First-principles data

BaScP in P4/nmm, (101) surface, 7.8 Å film by r2SCAN+SOC → near-Fermi-level density of states (DOS, window half-width ≈ 0.2 eV) 1.236 states/eV per atom
Ag4SnSb in P4/mmm, (110) surface, 10.5 Å film by DFT (PBEsol) → near-Fermi-level density of states (DOS, window half-width ≈ 0.2 eV) 0.268 states/eV per atom
CaSc2Pt3 intermetallic in P4/mmm, #123, (101) surface, 12.4 Å film by HISS (remark: doubtful) → near-Fermi-level density of states (DOS, window half-width ≈ 0.2 eV) 0.485 states/eV per atom
yttrium platinum aluminum germanide (Y3PtAl3Ge2) in P-62m, #189, (10-10) surface, 12.0 Å film by DFT-LDA → near-Fermi-level density of states (DOS, window half-width ≈ 0.2 eV) 0.271 states/eV per atom